Computed values

adsorbed HF on unpassivated Si(100) with a p(2×2) buckled-dimer reconstruction (intact molecule, surface coverage 0.85 nm^-2) was studied in r²SCAN+rVV10 (remark: at best metastable, as a reacted form is lower in r2SCAN+rVV10), where its shortest bond from adsorbate F to surface Si equals 2.28 Å and its largest change in F–H bond distance upon adsorption equals 0.036 Å.